Computed values

Calculations on Ga3AlN2P2 [R3m, No. 160] with PBEsol yield an elastic tensor component C33 of 253.0 GPa, an elastic tensor component C44 of 52.39 GPa, a Poisson's ratio νH in the Hill approximation of 0.290 and an empirical Vickers hardness estimate of 8.147 GPa.

With HSE06, we obtain for the (001) surface of CaCoF4 [I41/a] (10.9 Å film) a surface formation energy of 0.49 J/m^2.